At the HSE06 level, Hf2ON2 (P-3c1) shows a net magnetic moment of 0.00 μB/atom.

At the r²SCAN level, NiMoN2 (P63/mmc) shows a net magnetic moment of 0.00 μB/atom.

According to r2SCANh, Ga3N2O2F11 (C2/c) has a net magnetic moment of 0.00 μB/atom.

At the r²SCAN level, Fe5Ni4Si18 (I4/mmm) shows a net magnetic moment of 0.00 μB/atom.

At the r2SCANh level, Cs4Pb3Sn (P-43n) shows a net magnetic moment of 0.00 μB/atom.

At the r²SCAN level, Ca4Tb2Pb2CO (P4/mmm) (remark: 4f moments left out) shows a net magnetic moment of 0.00 μB/atom.

According to r²SCAN, Nb5MoInSn (Pmm2) has a net magnetic moment of 0.00 μB/atom.

At the r²SCAN level, NaAl2TaN4 (R-3m) shows a net magnetic moment of 0.00 μB/atom.